Simulation summary

Fe3Pt4Al (space group No. 47), (111) surface plane
functional: DFT-r2SCAN
specific surface energy: 1.86 J/m²

GaTi3N2 (space group No. 194), (10-11) surface plane
functional: DFT-r2SCAN
specific surface energy: 1.89 J/m²

NaCuS2 (space group No. 66), (010) surface plane
functional: DFT-r2SCAN
remark: perhaps lowered by a distortion
specific surface energy: 0.21 J/m²

CrGa4 (space group Pnnm), (121) surface
functional: DFT-r2SCAN
specific surface energy: 0.84 J/m²